Within r2SCAN, AlPt4Ni3 (I4/mmm) is found to have an interband contribution to ε_2 at 3 eV of 14 and an interband contribution to ε_2 at 5 eV of 5.4. Sn3Ga4AgBa2 (P-4m2) was studied in r2SCAN, where its interband contribution to ε_2 at 0.5 eV equals 72, its interband contribution to ε_2 at 0.75 eV equals 38, its interband contribution to ε_2 at 1 eV equals 27, its interband contribution to ε_2 at 1.25 eV equals 30, its interband contribution to ε_2 at 1.5 eV equals 32 and its interband contribution to ε_2 at 2 eV equals 20.